{"formula": "Mo(110), with half a layer of O in threefold hollows (2×1)", "case": "O atom (bonded to Ru, and to 3 Mo of the surface; one of 3 alike) of intact adsorbed RuO4, coverage 0.89 per nm²", "xc": "r2SCAN+rVV10", "remark": "partly dissociated, with a bond stretched by over 18%; at best metastable, as a reacted form is lower; a bond of the surface opens", "r(O-Ru) [Å]": 2.06, "length of the shortest bond from oxygen to surface molybdenum [Å]": 2.07, "largest O(adsorbate)–Mo(surface) bond distance [Å]": 2.18, "height z (z = 0 at the top heavy atom of the adsorbate-free surface) [Å]": 0.2}
{"formula": "surface-hydroxylated m-ZrO2(-111) (4.5 OH_br/nm²)", "case": "O atom (bonded to Ru, and to Zr of the surface; one of 2 alike) of intact adsorbed RuO4, 0.75 nm⁻² coverage", "xc": "r2SCAN+rVV10", "remark": "a bond of the surface opens", "r(O-Ru) [Å]": 1.79, "interatomic distance of the O-Zr bond (adsorbate to substrate) [Å]": 2.18, "height z (z = 0 at the top heavy atom of the adsorbate-free surface) [Å]": 0.8}
{"formula": "uncovered (111) face of rhodium", "case": "O atom (in O3Ru; bonded to Ru, and to Rh of the surface; one of 2 alike) of reacted RuO4 (split into O3Ru (on Rh) and O (on Rh)), 1.01 nm⁻² coverage", "xc": "r2SCAN+rVV10", "remark": "other products may be lower", "r(O-Ru) [Å]": 1.80, "interatomic distance of the O-Rh bond (adsorbate to substrate) [Å]": 1.97, "height z (z = 0 at the top heavy atom of the adsorbate-free surface) [Å]": 2.1}
{"formula": "Ru(0001) surface with a 1/4 ML p(2×2) oxygen adlayer in hcp hollow sites", "case": "surface O atom (bonded to Ru, and to C of the adsorbate; 0.8 Å above the adsorbate-free surface's top heavy atom) beside reacted PhSH (split into C6H5S (on O and Ru) and H (on Ru)), 0.99 nm⁻² coverage", "xc": "r2SCAN+rVV10", "remark": "other products may be lower", "r(O-Ru) [Å]": 1.98, "substrate–adsorbate bond distance d(O–C) [Å]": 1.39}
{"formula": "H-terminated Si(100)-(2×1) (one H per dimer atom)", "case": "O atom (in O3Ru; bonded to Ru, and to 2 Si of the surface; one of 2 alike) of reacted RuO4 (split into O2Ru (on Si) and 2 × O (on Si)), 0.85 nm⁻² coverage", "xc": "r2SCAN+rVV10", "remark": "other products may be lower", "r(O-Ru) [Å]": 2.32, "length of the shortest bond from oxygen to surface silicon [Å]": 1.69, "largest O(adsorbate)–Si(surface) bond distance [Å]": 1.72, "height z (z = 0 at the top heavy atom of the adsorbate-free surface) [Å]": -1.2}
{"formula": "Si0.5Ge0.5(100)-(2×1) with the dangling bond of every dimer atom saturated by one H", "case": "O atom (in O3Ru; bonded to Ru, and to Si of the surface) of reacted RuO4 (split into O3Ru (on Ge and Si) and O (on Si)), 0.82 nm⁻² coverage", "xc": "r2SCAN+rVV10", "remark": "one random arrangement of the alloy; other products may be lower", "r(O-Ru) [Å]": 1.96, "interatomic distance of the O-Si bond (adsorbate to substrate) [Å]": 1.62, "height z (z = 0 at the top heavy atom of the adsorbate-free surface) [Å]": 1.6}